Computed values

When Y2Sc2Si2C [I4/mmm] is calculated with HSE06 with spin-orbit coupling, the inversion energy by HSE06 (negative if inverted) is -1.29 eV, the band gap by HSE06 with spin-orbit coupling is 0.00 eV and the topological band gap by HSE06 is 0.00 eV.
We ran HSE06 with spin-orbit coupling on cubic CsHgCl3 [Pm-3m] and found that its inversion energy by HSE06 (negative if inverted) is 1.95 eV, its band gap by HSE06 with spin-orbit coupling is 0.45 eV and its topological band gap by HSE06 is 0.00 eV.
We ran HSE06 with spin-orbit coupling on Hg2SnF4 [I4/mmm] and found that its inversion energy by HSE06 (negative if inverted) is -2.38 eV, its band gap by HSE06 with spin-orbit coupling is 0.00 eV and its topological band gap by HSE06 is 0.00 eV.
We ran HSE06 with spin-orbit coupling on B1 lead sulphide and found that its inversion energy by HSE06 (negative if inverted) is 0.31 eV, its band gap by HSE06 with spin-orbit coupling is 0.31 eV and its topological band gap by HSE06 is 0.00 eV.
When chalcopyrite TlCuS2 [I-42d] is calculated with HSE06 with spin-orbit coupling, the inversion energy by HSE06 (negative if inverted) is 0.03 eV and the topological band gap by HSE06 is 0.00 eV.
We ran HSE06 with spin-orbit coupling on Tl4SnTe3 [I4/mcm] and found that its inversion energy by HSE06 (negative if inverted) is 0.48 eV, its band gap by HSE06 with spin-orbit coupling is 0.09 eV and its topological band gap by HSE06 is 0.00 eV.
When Sb4Te2S [R-3m] is calculated with HSE06 with spin-orbit coupling, the inversion energy by HSE06 (negative if inverted) is -1.11 eV.
When MgSb2Te4 [R-3m] is calculated with HSE06 with spin-orbit coupling, the inversion energy by HSE06 (negative if inverted) is 0.27 eV, the band gap by HSE06 with spin-orbit coupling is 0.27 eV and the topological band gap by HSE06 is 0.00 eV.
We ran HSE06 with spin-orbit coupling on Lu2SiBr2 [P-3m1] and found that its inversion energy by HSE06 (negative if inverted) is 0.88 eV, its band gap by HSE06 with spin-orbit coupling is 0.28 eV and its topological band gap by HSE06 is 0.00 eV.